Simulation summary

| Compound | System | Functional | Remark | Result |
|---|---|---|---|---|
| a-Si3N4 with 4.3 NH2/nm² and 4.3 NH/nm² | reaction N-H* + Ru(EtCp)2 → N-Ru(EtCp)* + EtCpH (Ru(EtCp)2 = bis(ethylcyclopentadienyl)ruthenium) at a full inhibitor layer of butanoic acid (bound by nPrCOOH + NH2* → C4H7O2* + NH3; 4.3 per nm²), less one molecule per cell,, cell footprint 1.16 nm², gas pressure set to 10 Pa | transition-state theory on r²SCAN+rVV10 | not checked against measurements; an unconfirmed saddle; its edge-sharing tetrahedra may be unusually reactive; one patch of a glass that a learned potential made; the slab has a lower form; with estimated vibrations | Arrhenius activation energy Ea with the adsorbed state as initial state, T = 250 °C 3.91 eV; log10(ν / s⁻¹) of the reaction out of the adsorbed state at 250 °C 12.9; log10(k/s⁻¹) from the adsorbed state at 250 °C -24.7; log10(k_−1/s⁻¹) for the reverse step at 250 °C 2.5; log10 of the reactive sticking probability at 250 °C -36.4 |
| methyl-functionalized amorphous SiO2 (model of SiOCH) with 2.8 Si-CH3/nm² and 1.4 OH/nm² | reaction OH* + toluidine → C7H8N* + H2O (toluidine = p-toluidine), cell footprint 1.45 nm², gas pressure set to 10 Pa | transition-state theory on optB88-vdW//r²SCAN+rVV10 | r2SCAN+rVV10 missed its lab check on sticking probabilities; one patch of a glass that a learned potential made; the slab may have a lower form | Arrhenius activation energy Ea with the adsorbed state as initial state, T = 250 °C 1.91 eV; log10(k/s⁻¹) from the adsorbed state at 250 °C -6.4; log10(k_−1/s⁻¹) for the reverse step at 250 °C 0.8; log10 of the reactive sticking probability at 250 °C -13.5 |